abstraction reaction Ta(CH3)3Cl2 + GeH3 → Ta(CH3)3Cl + GeH3Cl in the gas phase by ωB97X-D3(BJ) -> Ta-Cl distance (reacting bond in the first reactant) 2.33 Å, Ta-Cl Mayer bond order (reacting bond in the first reactant) 1.11, Hirshfeld charge on the Ta in the first reactant 0.68 e
the reactant complex of the gas-phase ligand exchange TaH(CH3)3Cl + AlH3 → TaH2(CH3)3 + AlH2Cl, singlet by ωB97X-D3(BJ) -> Ta-Cl distance (bond that the reaction breaks) 2.31 Å, Ta-Cl Mayer bond order (bond that the reaction breaks) 1.14, Al-H distance (bond that the reaction breaks) 1.70 Å, Al-H Mayer bond order (bond that the reaction breaks) 0.43, Ta-H distance (bond that the reaction forms) 1.92 Å, Ta-H Mayer bond order (bond that the reaction forms) 0.48
gas-phase protonolysis TS for Ta(NH2)Cl4 + NH3 → Ta(NH2)2Cl3 + HCl, singlet pathway by ωB97X-D3(BJ) -> Ta-Cl distance (breaking bond) 3.27 Å, Ta-Cl Mayer bond order (breaking bond) 0.21, H-N distance (breaking bond) 1.79 Å, H-N Mayer bond order (breaking bond) 0.10, Ta-N distance (forming bond) 2.04 Å, Ta-N Mayer bond order (forming bond) 0.98
TaBr3Cl2 + HCl → TaBr2Cl3 + HBr (gas-phase protonolysis) by ωB97X-D3(BJ) -> Ta-Cl distance (new bond in the first product) 2.31 Å, Ta-Cl Mayer bond order (new bond in the first product) 1.16, Hirshfeld charge on the Ta in the first product 0.55 e, H-Br distance (new bond in the second product) 1.42 Å, H-Br Mayer bond order (new bond in the second product) 0.99
the gas-phase ligand exchange TaH(CH3)3Cl + SiH4 → TaH2(CH3)3 + SiH3Cl by ωB97X-D3(BJ) -> Ta-Cl distance (reacting bond in the first reactant) 2.30 Å, Ta-Cl Mayer bond order (reacting bond in the first reactant) 1.09, Hirshfeld charge on the Ta in the first reactant 0.65 e, Si-H distance (reacting bond in the second reactant) 1.48 Å, Si-H Mayer bond order (reacting bond in the second reactant) 0.96, Hirshfeld charge on the Si in the second reactant 0.29 e
the gas-phase abstraction Ta(CH3)3Cl2 + SiCl3 → Ta(CH3)3Cl + SiCl4 by ωB97X-D3(BJ) -> Ta-Cl distance (reacting bond in the first reactant) 2.33 Å, Ta-Cl Mayer bond order (reacting bond in the first reactant) 1.11, Hirshfeld charge on the Ta in the first reactant 0.68 e